Simulation summary

Compound  Space group  System  Functional  Remark  Result
Sn_5 on H-terminated Si(100)-(2×1), one H per dimer atom  -  putative global minimum, unreacted with the surface  rev-vdW-DF2  the same calculation in r2SCAN+rVV10 missed its lab check; rests on an intact structure that is metastable against reacting with the surface  E_frag (3 + 2 atoms, fragments adsorbed) 2.44 eV
H/Ge(001)-(2×1) (fully covered apart from the reacting sites)  -  band of the antisymmetric Ge-H stretch of GeH3 bonded to Ge (4 modes per cell) at the reacting site after the step Ge2H6(g) → GeH3* + GeH3* (at the two atoms of one dimer (bare Ge and bare Ge)), in-plane cell area of 2.6 nm²  rev-vdW-DF2  the product may have lower forms  average length of the bonds undergoing the stretching vibration 1.542 Å
amorphous mixed oxide of indium, gallium and zinc in the atomic proportions 2:3:1  -  O atom (bonded to 1 In, 2 Ga and 1 Zn at 1.95 to 2.28 Å), quenched sample no. 4, free of defects  DFT (r2SCAN)  such values missed their lab check; a learned potential made the glass  C_Q (e²qQ/h) of ¹⁷O -1.83 MHz; asymmetry parameter η of the electric field gradient tensor 0.49
monoclinic hafnium dioxide  -  Mg–Cu complex (Mg_Hf–Cu_i), charge +2, spin 1/2, about C1 symmetry, nucleus: O with 3 Hf at 2.03 to 2.19 Å, 2.72 Å from the atom with the most spin  hybrid DFT (HSE06)  -  net p-electron spin within the atom's projector augmented-wave sphere 0.045 electrons
alpha-aluminium oxide  -  interstitial Mo atom, spin state with total moment 2 μB for defect charge +4 and 3 μB for defect charge +3  DFT (r2SCAN)  the same atoms are lower as another defect; an unsure charge correction; such values missed their lab check  full width at half maximum of the emission band at 0 K for electron capture at charge +4 0.75 eV
Be diffusion along the Σ11 (113)[1-10] symmetric tilt grain boundary in fcc Rh  -  -  DFT (PBEsol)  the same calculation in r2SCAN missed its lab check  E_m of the substitutional Be–Rh vacancy pair along [1-10] 1.14 eV; E_m of the substitutional Be–Rh vacancy pair along [33-2] 1.43 eV; Be interstitial(cy) migration barrier along [1-10] 2.60 eV; Be interstitial(cy) migration barrier along [33-2] 2.98 eV
free-standing (111) slab of polar orthorhombic (Pca21) HfO2 with 6 cation layers  -  1×2 slab, polar direction c, coverage of 2 OH⁻ (positive face) and 2 H⁺ (negative face) per 90 Å² cell, 1 substitutional Si per cell on the Hf sublattice in the positive face's first cation plane  PBEsol on r²SCAN+rVV10 geometries  the same calculation in r2SCAN+rVV10 missed its lab check  silicon segregation energy ΔE_seg (zero at the film center, negative = more stable) -1.570 eV per Si
ligand-exchange pathway from RhCl3 + GeH4 to RhHCl2 + GeH3Cl in the gas phase  -  -  r²SCAN-D4//ωB97X-D3(BJ)  not checked against measurements; a ground state's spin is unsure  298 K reaction enthalpy -87.0 kJ/mol
Al(dmap)Cl2 adsorbed on Al-terminated Ni2Al3(10-11)  -  dmap: 1-dimethylamino-2-propoxide  rev-vdW-DF2  -  length of the Al–N bond in the adsorbed state 2.14 Å; r_max(C–N), adsorbate-internal bonds 1.49 Å; r_max(Al–Cl), adsorbate-internal bonds 2.59 Å
a 3-atom Co cluster on α-cristobalite SiO2(101) with 4.9 Cl per nm²  -  lowest form found, unreacted with the surface  rev-vdW-DF2  the same calculation in r2SCAN+rVV10 missed its lab check; may include a change of the surface itself; rests on an intact structure that is metastable against reacting with the surface; a cluster reacted with the surface in this method; the flat form may be barely stable, or a saddle  energy per atom relative to the bulk metal 3.07 eV; binding energy per atom relative to free atoms (positive = bound) 2.10 eV
amorphous In-Ga-Zn oxide (In:Ga:Zn = 2:1:3)  -  Zn atom (bonded to 5 O; 3.52 Å from the defect) at interstitial H (charge +1; as a hydroxyl; nearest metals In at 2.4 Å, Zn at 2.4 Å, Zn at 2.5 Å, Zn at 2.6 Å and Zn at 2.7 Å)  DFT (r2SCAN)  not checked against measurements; a learned potential made the glass; without the cell's charged background, about 0.2 eV higher per unit of positive charge; with the core hole its sign may differ  Zn 1s binding energy shift without final-state effects, relative to the Zn average in the defect-free film -0.48 eV; defect-induced initial-state shift in the Zn 1s binding energy of the same atom 0.04 eV
clean MgO(100)  -  surface O atom (bonded to 4 Mg, and to Ta of the adsorbate; 0.7 Å above the adsorbate-free surface's top heavy atom) beside intact adsorbed TaCl5, surface concentration Γ = 0.71 nm⁻²  r²SCAN ΔSCF on r²SCAN+rVV10 geometries  its lab check passed, but had no case like this; a bond of the surface opens  O 1s core-level binding energy (CLBE, from the surface's pre-adsorption vacuum level, aligned to one measured peak) 535.37 eV; O 1s core-level shift with respect to the substrate line 1.50 eV; ΔBE_initial(O 1s) vs. substrate peak 2.31 eV; final-state contribution to the O 1s core-level shift relative to the substrate peak -0.81 eV
initially bare Al(111), then modified (added O: 4.8 per nm²)  -  recoil ejection of O from the surface, kick along the outward normal to the O atom, which has 3 O-Al bonds to the surface and lies 0.01 Å below the highest atom, 0.83 nm² cell at 0 K  r²SCAN+rVV10 on r²SCAN geometries  the same calculation in r2SCAN missed its lab check on differences between elements' cohesive energies; may be of another electronic state than r2SCAN's  unrelaxed removal energy of neutral O (all atoms fixed) 7.91 eV
a-InZnO (In:Zn = 1:1)  -  O atom (of a hydroxyl; neighbours Zn at 2.03 Å (which has 4 O), In at 2.22 Å (6 O), In at 2.41 Å (5 O); H at 0.980 Å; 0.98 Å from the defect) at interstitial H (charge +1; as a hydroxyl; nearest metals In at 2.4 Å, Zn at 2.4 Å, In at 2.7 Å, Zn at 2.7 Å and In at 2.7 Å)  LAK on r²SCAN geometries  such values missed their lab check; a learned potential made the glass  C_Q (e²qQ/h) of ¹⁷O -5.09 MHz; asymmetry parameter η of the electric field gradient tensor 0.36
hexagonal lanthanum(III) oxide  P-3m1  C substituting for La, spin state with total moment 1 μB for defect charge 0 and 0 μB for defect charge -1, metastable form of the defect at charge 0  HISS  it has rearranged away from the named sites; one charge is never the lowest (negative U); other motions may carry the capture; one vibration describes it poorly; such barriers missed their lab check, and real ones can be far lower  Marcus barrier for electron capture in charge state 0 0.05 eV
a-InGaZnO4 obtained at a quenching rate of 3 K ps⁻¹  -  O atom (bonded to 2 Ga and 1 Zn; 3.07 Å from the defect) at an O vacancy (charge 0; the missing O was bonded to 1 In, 1 Ga and 1 Zn; nearest metals Zn at 1.5 Å, In at 1.6 Å, Ga at 2.6 Å, Ga at 3.3 Å and In at 3.7 Å)  LAK on r²SCAN geometries  such values missed their lab check; a learned potential made the glass  C_Q (e²qQ/h) of ¹⁷O -4.76 MHz